DFT results

Calculations on MgInAlO4 (space group Imma) with r2SCAN+D3(BJ)-ATM yield a theoretical smallest direct gap of 3.435 eV.

With rVV10, we obtain for Zr2SnPtSe8 (space group P3m1) a density of states within about 0.4 eV of the Fermi level of 0.183 states/eV per atom, a shear modulus (Hill average) of 21.28 GPa, a Young's modulus (Hill average) of 53.85 GPa, an elastic constant C11 of 111.0 GPa, an elastic constant C12 of 30.56 GPa and an elastic constant C13 of 17.98 GPa.